Computed values

amorphous HfO$_{2}$ surface with OH at an areal density of 6.7 nm⁻², O atom (bonded to S, and to Hf of the surface) of intact adsorbed SOCl2, coverage 0.84 per nm² by HSE06 ΔSCF on r²SCAN+rVV10 geometries (remark: not checked against measurements; one small patch, and a learned potential made the glass; at best metastable, as a reacted form is lower) → O 1s binding energy shift relative to O bonded to S in gas-phase SOCl$_{2}$ -1.51 eV
amorphous 3:2:1 indium-gallium-zinc oxide, O atom (neighbours Ga at 1.88 Å (which has 4 O), Ga at 2.02 Å (5 O), In at 2.28 Å (6 O), In at 2.49 Å (6 O)), defect-free, quenched sample 3 by r²SCAN ΔSCF (remark: not checked against measurements; a learned potential made the glass) → O 1s binding energy relative to the average for oxygen in the defect-free film 0.05 eV
SiO2 on Si(110), O atom (bonded to 2 Si at 1.62 to 1.66 Å with an angle of 155°; 2.9 Å from the defect's centre; 0.4 Å into the amorphous SiO2 from the interface) at a Si dangling bond (backed by two O and one Si) with added NH2 (charge 0; 1.7 Å into the amorphous SiO2 from the interface) in a stack by r²SCAN ΔSCF on HSE06 geometries (remark: atoms' shifts narrowly missed their lab check; one small model of the interface) → E$_{B}$ − ⟨E$_{B}$⟩ for O 1s (average taken inside the amorphous SiO$_{2}$ without the defect) -0.73 eV
SiO2 on relaxed Si0.25Ge0.75(001), O atom (bonded to 2 Si at 1.61 Å with an angle of 135°; 3.5 Å from the defect's centre; 2.2 Å into the amorphous SiO2 from the interface) at a Ge dangling bond (backed by two Ge and one Si) with added F (charge 0; 0.2 Å into the amorphous SiO2 from the interface) in a stack by HSE06 ΔSCF (remark: atoms' shifts narrowly missed their lab check; one small model of the interface; the alloy is an ordered stand-in) → ΔBE (O 1s, same atom, with defect minus without) -0.11 eV
stack of HfO$_{2}$ (monoclinic, (010) orientation) between TiN(001) electrodes with its oxygen content raised by 7.5 atoms/nm², O atom (bonded to 1 Ti at 1.98 Å and 2 Hf at 2.12 Å; 2.4 Å from the defect's centre; 1.9 Å into the monoclinic HfO2(010) from the electrode's outer plane) at an O vacancy (4.1 Å into the monoclinic HfO2(010) from the electrode's outer plane) in a stack by LAK ΔSCF on r²SCAN geometries (remark: atoms' shifts narrowly missed their lab check; one small model of the interface; includes a wider rearrangement of the stack; atoms move off their sites; the defect has rebonded away from its first site; a lower structure may be missing; the shift's zero is unsure by a few tenths of an eV) → O 1s CLS vs. the average BE 3–5.5 Å from the metal in defect-free m-HfO$_{2}$(010) -0.16 eV
amorphous SiO$_{2}$ capacitor with TiN(001) electrodes and 1.7 excess O atoms per nm², O atom (bonded to 1 Si at 1.62 Å and 1 Ti at 1.88 Å with an angle of 95°; bonded to the added Ti; 4.0 Å into the amorphous SiO2 from the electrode's outer plane) at Ti on Si's site (2.1 Å into the amorphous SiO2 from the electrode's outer plane) in a stack by PBEsol ΔSCF on r²SCAN geometries (remark: atoms' shifts narrowly missed their lab check; one small model of the interface; the shift's zero is unsure by a few tenths of an eV) → O 1s core-level shift (CLS) referenced to the average binding energy 3 to 5.5 Å from the metal in amorphous SiO$_{2}$ with the defect absent -2.08 eV, initial-state O 1s binding-energy shift with respect to the mean peak position 3–5.5 Å from the metal in amorphous SiO$_{2}$ without the defect -0.71 eV, final-state (screening) contribution to the O 1s binding-energy shift with respect to the mean peak position 3–5.5 Å from the metal in amorphous SiO$_{2}$ without the defect -1.37 eV
monoclinic HfO2(001) on amorphous SiO2, O atom (bonded to 3 Hf at 2.02 to 2.09 Å; 2.5 Å from the defect's centre; 3.3 Å into the monoclinic HfO2 from the interface) at an O vacancy (charge -2; 2.5 Å into the monoclinic HfO2 from the interface) in a stack by r²SCAN ΔSCF on HSE06 geometries (remark: atoms' shifts narrowly missed their lab check; one small model of the interface) → ΔBE (O 1s, same atom, with defect minus without) -0.65 eV
amorphous Ga2O3, O atom (neighbours Ga at 1.81 Å (which has 4 O), Ga at 1.85 Å (4 O), Ga at 2.01 Å (4 O); 2.46 Å from the defect) at an O vacancy with one H 2.1 Å away (charge -1; as H on metal; the missing O was bonded to 3 Ga; the metals nearest to the vacant site are Ga at 1.4 Å, Ga at 1.6 Å, Ga at 2.2 Å, Ga at 3.2 Å and Ga at 3.6 Å) by HSE06 ΔSCF on r²SCAN geometries (remark: not checked against measurements; a learned potential made the glass; metals trap two of the electrons; without the cell's charged background, about 0.2 eV higher per unit of positive charge) → O 1s binding energy relative to the average for oxygen in the defect-free film -0.46 eV